| Formula | Space group | System | Theory | Remark | Surface energy σ [J/m^2] |
|---|---|---|---|---|---|
| CdZnTe2 | Pmc21 | (110) surface, 11.5 Å film | PBEsol+D3(BJ) | doubtful: it includes the strain energy of another functional's geometry | 0.5 |
| Zr<sub>2</sub>Ni<sub>2</sub>Sn (100) surface | No. 136 | 7.0 Å slab | r²SCAN+rVV10 | doubtful: it includes the strain energy of another functional's geometry | 2.2 |
| Ti2MoNi | P4/mmm | (110) surface, 4.4 Å film | optB88-vdW | doubtful: it includes the strain energy of another functional's geometry | 2.3 |
| TiFeCuAl (110) surface | No. 216 | 16.6 Å slab | LDA | doubtful: it includes the strain energy of another functional's geometry | 2.2 |